Within ωB97M-V/SMD//B3LYP-D4, the aqueous cleavage of the Si-O bond of Si(OSi(OH)3)2F-OSi(OH)3 (a cluster model of SiO2) by H3PO4 (associative pathway, 3 additional explicit waters, etchant concentration 1 mol/L) (remark: this method missed its lab check) is found to have an electronic energy of the entrance-channel complex relative to the separated-reactant asymptote of -74.0 kJ/mol, a ΔE‡_el (separated reactants → TS1, Si-O bond formation) of -34.9 kJ/mol, an electronic energy change on forming the intermediate adduct from the isolated reactants of -39.9 kJ/mol, a ΔE(TS2, Si–O cleavage + H transfer) vs. separated reactants of -6.5 kJ/mol and an electronic energy of the post-reaction complex with respect to the separated reactants of -54.9 kJ/mol. the gas-phase reaction between TaF$_{5}$ and atomic H yielding TaF$_{4}$ and HF by abstraction was studied in CCSD(T)//ωB97X-D3(BJ) (remark: the same calculation in ωB97M-V missed its lab check on activation energies; strong spin-orbit coupling is left out; its basis overbinds saddles with such heavy atoms, so the barrier is probably too low), where its activation enthalpy at 298 K relative to the separated reactants on the doublet surface equals 77.7 kJ/mol. An In atom (bonded to 5 O; 3.60 Å from the defect) at interstitial H (charge -1; as H on metal; nearest metals Ga at 1.7 Å, Zn at 1.7 Å, Zn at 2.8 Å, Ga at 3.1 Å and Zn at 3.2 Å) in non-crystalline InGaZnO$_{4}$ was studied in LAK on r2SCAN geometries (remark: such values missed their lab check, which had only other elements; a learned potential made the glass; usually not the lowest form at this charge), where its ¹¹⁵In NQCC (C_Q) equals -283 MHz. Interstitial Cl in 2H-WS2 [P63/mmc] was studied in r2SCAN+rVV10, where its minimum Cl–S interatomic distance in charge state +1 equals 1.91 Å and its minimum Cl–S interatomic distance in charge state -1 equals 2.61 Å. the V–Ir pair (neutral atoms, isolated) (lowest electronic state found, relative to the separated-atom limit) was studied in scalar-relativistic ωB97M-V (remark: not checked against measurements; lacks spin-orbit coupling, which matters here), where its interatomic potential at 1 Å equals 133.3 eV, its interatomic potential at 1.1 Å equals 78.73 eV, its interatomic potential at 1.2 Å equals 45.42 eV, its interatomic potential at 1.3 Å equals 24.92 eV, its interatomic potential at 1.4 Å equals 12.63 eV and its interatomic potential at 1.5 Å equals 5.416 eV. Within PBEsol, the step edge parallel to [1$\bar{1}$0] between (110) terraces of NiAl [Pm$\bar{3}$m, #221] (unreconstructed single-layer step, vicinal (4 4 $\bar{1}$) surface, terrace width 11.4 Å, second most stable edge termination in PBEsol at mid-range chemical potentials, lowest-coordinated atom Ni (CN 7), deficit of 0.5 Al atoms per period relative to bulk and terraces, averaged over Ni atoms with CN 10 (cutoff 2.98 Å)) is found to have an outward relaxation perpendicular to the vicinal surface relative to the bulk-terminated position of -0.11 Å, an average bond length change relative to bulk of -1.8 % and an occupied d-band center relative to the Fermi level of -1.97 eV. the gas-phase dissociative ionization e⁻ + SiF4(NHMe2) → SiF3(NHMe2) + F⁺ + 2 e⁻ was studied in B2GP-PLYP-D3(BJ)//ωB97X-D3(BJ) (remark: not checked against measurements), where its thermochemical threshold E$_{th}$(0 K) equals 24.14 eV. Within RPBE//rev-vdW-DF2, CH$_{2}$NH$_{2}$(ads) → CH$_{2}$(ads) + NH$_{2}$(ads) on HfSi(210) (Si termination, cell axes b < c < a) is found to have a reaction barrier measured from the adsorbed reactant of 0.97 eV. The reaction O-H* + HfCp(NMe2)3 → O-Hf(C5H5)(NMe2)2* + HNMe2 (HfCp(NMe2)3 = (cyclopentadienyl)tris(dimethylamido)hafnium) at a full inhibitor layer of methanethiol (bound by MeSH + OH* → CH3S* + H2O; 3.3 per nm²) on amorphous HfO2 with 6.7 OH per nm² (1.19 nm² cell) was studied in optB88-vdW//r2SCAN+rVV10 (remark: not checked against measurements; one patch of a glass that a learned potential made), where its energy of the separated products relative to the separated reactants equals -0.61 eV. The reaction O-[C4H12NSi]* + HfCl4 → O-HfCl3* + [C4H12NSi]Cl at a full inhibitor layer of bis(dimethylamino)dimethylsilane (bound by SiMe2(NMe2)2 + H* → SiC4H12N* + C2H7N; 2.1 per nm²) on amorphous SiO$_{2}$ with 4.1 OH/nm² (10 Pa gas pressure, 1.45 nm² cell) was studied in transition-state theory on optB88-vdW//r2SCAN+rVV10 (remark: not checked against measurements; from a constrained structure, not a true saddle; one patch of a glass that a learned potential made; other bonds change too; the slab has a lower form; with estimated vibrations), where its base-10 logarithm of the per-site net rate in s⁻¹ at 150 °C, assuming no competing reactions equals -3.9, its base-10 logarithm of the per-site net rate in s⁻¹ at 250 °C, assuming no competing reactions equals -3.4 and its base-10 logarithm of the per-site net rate in s⁻¹ at 350 °C, assuming no competing reactions equals -3.0. Within rev-vdW-DF2, SiH$_{3}$ adlayer on the Si-terminated Mo$_{5}$Si$_{3}$ (110) facet (simulation cell of 1.01 nm² in the surface plane) (remark: not checked against measurements) is found to have a mean energy of formation per adsorbate from SiH$_{4}$(g) and H$_{2}$(g) at 1.0 per nm² of -1.31 eV, a mean energy of formation per adsorbate from SiH$_{4}$(g) and H$_{2}$(g) at 2.0 per nm² of -1.27 eV, a mean energy of formation per adsorbate from SiH$_{4}$(g) and H$_{2}$(g) at 3.0 per nm² of -1.22 eV, a mean energy of formation per adsorbate from SiH$_{4}$(g) and H$_{2}$(g) at 5.0 per nm² of -0.97 eV, a mean energy of formation per adsorbate from SiH$_{4}$(g) and H$_{2}$(g) at 6.0 per nm² of -0.90 eV and a mean energy of formation per adsorbate from SiH$_{4}$(g) and H$_{2}$(g) at 7.0 per nm² of -0.77 eV. The recoil ejection of F from the surface of initially bare TiN(100), then modified (added F: 16.8 per nm²) (kick along the outward normal to the F atom, which has 1 F-Ti bond to the surface and is outermost, 0.71 nm² cell at 0 K) was studied in r2SCAN molecular dynamics (remark: not checked against measurements; the fragment may still share charge with the slab where its flight was stopped; from the kinematics of one elastic head-on hit from behind, so not a sputtering threshold), where its incident He ion energy E$_{i}$ at which T$_{max}$ reaches the recoil threshold equals 10.1 eV, its incident Ne ion energy E$_{i}$ at which T$_{max}$ reaches the recoil threshold equals 5.82 eV, its incident Ar ion energy E$_{i}$ at which T$_{max}$ reaches the recoil threshold equals 6.65 eV, its incident Kr ion energy E$_{i}$ at which T$_{max}$ reaches the recoil threshold equals 9.65 eV, its incident Xe ion energy E$_{i}$ at which T$_{max}$ reaches the recoil threshold equals 13.2 eV and its critical electron-beam energy for recoil ejection equals 48.1 keV.